crystal & method & E − E$_{start}$ [eV] \\
\hline
Si: silicon with 1 C, 1 F and 1 H added, and 2 Si removed, structure ed0f1a & r2SCAN & -0.93 \\